Within r2SCAN+U, Ba3Mn2Ge4O14 (C2) is found to have a single-crystal elastic constant C44 of 45.8 GPa, a single-crystal elastic constant C55 of 51.5 GPa, a single-crystal elastic constant C66 of 3.6 GPa, a single-crystal elastic constant C15 of 3.1 GPa, a single-crystal elastic constant C25 of -7.8 GPa and a single-crystal elastic constant C35 of 10.9 GPa.
YIr2Al3 (P6/mmm) was studied in r²SCAN, where its Im ε$_{inter}$ at ħω = 0.5 eV equals 39, its Im ε$_{inter}$ at ħω = 0.75 eV equals 32, its Im ε$_{inter}$ at ħω = 1 eV equals 34, its Im ε$_{inter}$ at ħω = 1.25 eV equals 26, its Im ε$_{inter}$ at ħω = 1.5 eV equals 12 and its Im ε$_{inter}$ at ħω = 2 eV equals 8.3.
platinum silicide (No. 140) was studied in r²SCAN, where its single-crystal elastic constant C11 equals 156 GPa, its single-crystal elastic constant C12 equals 142 GPa, its single-crystal elastic constant C13 equals 79.3 GPa, its single-crystal elastic constant C33 equals 339 GPa, its single-crystal elastic constant C44 equals 49.5 GPa and its single-crystal elastic constant C66 equals 73.2 GPa.
Within r²SCAN, Th2C2Se (C2/c) is found to have a heat of formation of -1.11 eV/atom.
Within r2SCAN+U, Rb$_2$LaPuO$_6$ (No. 225) is found to have a heat of formation of -2.68 eV/atom.
PbCrPuO$_6$ (No. 163) was studied in r²SCAN, where its energy above hull (E$_{hull}$) equals 222 meV/atom, its cohesive energy per atom equals 5.10 eV/atom, its crystal density equals 7.69 g/cc and its SOC-corrected formation energy equals -2.174 eV/atom.
Within r²SCAN, Sc$_2$Cr$_2$C$_3$ (No. 12) is found to have an absorption cross section per unit volume of a small sphere in water from 400 to 700 nm of 16 μm²/μm³ and an absorption cross section per unit volume of a small sphere in water from 700 to 1350 nm of 5.8 μm²/μm³.
Within r²SCAN, Ti$_4$IrAl (No. 12) is found to have an absorption cross section per unit volume of a small sphere in water from 400 to 700 nm of 12 μm²/μm³ and an absorption cross section per unit volume of a small sphere in water from 700 to 1350 nm of 3.4 μm²/μm³.